Calculated properties

Within HSE06 hybrid DFT, Ba1 O8 Os2 [No. 12] is found to have a calculated direct band gap of 1.72 eV.
Within r2SCAN meta-GGA, covellite CuS [No. 194] is found to have a reflectivity at 450 nm of 29 %, a reflectivity at 550 nm of 19 %, a reflectivity at 633 nm of 12 % and a reflectivity at 650 nm of 11 %.
Ag2 O4 Se1 [No. 70] was studied in r2SCAN meta-GGA, where its energy spacing of the two uppermost valence bands equals 0.00 eV.
Cu1 Ge2 P3 [No. 44] was studied in r2SCAN meta-GGA, where its single-crystal elastic constant C44 equals 76.7 GPa, its single-crystal elastic constant C55 equals 72.3 GPa and its single-crystal elastic constant C66 equals 40.7 GPa.
CrNi6Pt2 [C2/m] was studied in r2SCAN meta-GGA, where its ħω_p equals 3.70 eV, its root-mean-square Fermi velocity equals 2.65 ×10⁵ m/s, its λ × ρ0 equals 11.0 ×10⁻¹⁶ Ω m², its min. plasma freq. equals 2.92 eV, its largest intraband plasma frequency equals 4.11 eV and its product of resistivity and electron mean free path along the most favourable axis equals 8.76 ×10⁻¹⁶ Ω m².
Within HSE06 hybrid DFT, Hf1 O2 [No. 31] is found to have a calculated electronic band gap of 5.47 eV. In experiments on Hf1 O2 (monoclinic, P21/c), the band gap is 5.8 eV.
K2PbMnBr6 [R-3] was studied in r2SCAN+U+rVV10, where its convex hull distance ΔE_hull equals 45 meV/atom, its D_calc equals 4.12 g cm⁻³ and its formation energy per atom including spin-orbit coupling equals -1.432 eV/atom.
Within r2SCAN meta-GGA, Ga13 Sn3 [No. 38] is found to have a calculated band gap including spin-orbit coupling of 0.00 eV.
Ag1 As1 Ca2 O6 [No. 36] was studied in r2SCAN meta-GGA, where its convex hull distance ΔE_hull equals 68 meV/atom, its atomisation energy per atom equals 4.64 eV/atom and its D_calc equals 4.11 g cm⁻³.
Within r2SCAN meta-GGA, Cr1 Mo6 W2 [No. 164] is found to have a closest Mo–Mo contact distance of 2.65 Å, a NN Mo–Cr separation of 2.69 Å and a NN W–Mo separation of 2.71 Å.
Within HSE06 hybrid DFT, O13 P4 Sr3 [No. 2] is found to have a calculated electronic band gap of 7.26 eV.
NbPdAl2 [P4/mmm] was studied in r2SCAN meta-GGA, where its reflectance trough wavelength equals 520 nm and its reflectivity at the bottom of the spectral dip equals 48 %.